Q: What does RPBE on r2SCAN geometries give for Sb migration by the vacancy mechanism in ScAl (Pm-3m) (on Al's site, paired with a vacancy of Al) (remark: not checked against measurements; the whole cell distorts, so it may depend on the cell's size; an upper bound; activation energies built on it missed their lab check)?
A: The Em (3D) is 2.38 eV and the peak energy of the highest impurity–vacancy exchange step, measured from the most strongly bound impurity–vacancy pair is 1.85 eV.

Task: estimate the G0W0@r2SCAN + r2SCAN+rVV10 relaxation energies result for the Pdᵢ defect in cristobalite-like germanium diselenide (I-42d) (remark: a lower state may be missing; less sure for a partly filled d or f shell; not converged with the cell's size; not checked against measurements).
Answer: (+/0) donor level above the valence band 0.99 eV

Task: estimate the r2SCAN with a full core hole result for an O atom (neighbours In at 2.10 Å (which has 6 O), In at 2.12 Å (5 O), In at 2.21 Å (6 O), Ga at 2.29 Å (5 O)) in amorphous InGaO_x (In/Ga = 2/1) (melt-quench model no. 5, without defects, 1 eV smearing, energy calibration from the experimental ZnO peak position) (remark: such values missed their lab check; a learned potential made the glass).
Answer: O K-edge absorption onset at a cross section of 0.25 Mb 531.52 eV, normalized first moment of the O K-edge XAS spectrum over 528–548 eV 538.72 eV, O K-edge XANES peak energy (peak 1 of 4) 533.6 eV, energy of the 2nd of 4 maxima in the oxygen K-edge X-ray absorption spectrum 536.6 eV, O K-edge absorption peak energy (3rd of 4 peaks) 539.6 eV and photon energy of the 4th of 4 absorption maxima at the oxygen K edge 547.5 eV

Task: estimate the ωB97M-V/C-PCM//B3LYP-D4 result for HF₂⁻-mediated Si–O bond scission in the SiO₂ model cluster SiF₃-OSiH₃ in water (4 additional explicit water molecules, 1 M etchant, associative mechanism) (remark: this method missed its lab check).
Answer: Gibbs free energy of the reactant complex relative to the separated reactants at 25 °C 27.4 kJ/mol, Gibbs free energy of the first transition state (Si-F bond formation and H transfer) relative to the separated reactants at 25 °C 29.8 kJ/mol, Gibbs free energy at 25 °C of adduct intermediate Int1 referenced to the infinitely separated reactants -20.8 kJ/mol, relative free energy ΔG of transition state 2 (Si–F bond making accompanied by 3 H transfers) at 25 °C with the separated reactants taken as zero 10.0 kJ/mol, Gibbs free energy of the second intermediate (adduct) relative to the separated reactants at 25 °C -44.3 kJ/mol and Gibbs free energy of TS3 (Si-O bond cleavage) relative to the separated reactants at 25 °C -19.5 kJ/mol